compound	system	method	remark	shortest bond from adsorbate N to surface Hf [Å]	largest change in Ta-N bond length on adsorption [Å]	largest change in C-N bond length on adsorption [Å]	largest change in C-H bond length on adsorption [Å]
Ta(NMe2)5 adsorbed on fluorinated monoclinic HfO2(-111), with 18.3 F per nm²	coverage 0.76 per nm², intact	r2SCAN+rVV10	the surface is metastable, as it has a lower form; a bond of the surface opens	2.28	0.217	0.044	-0.014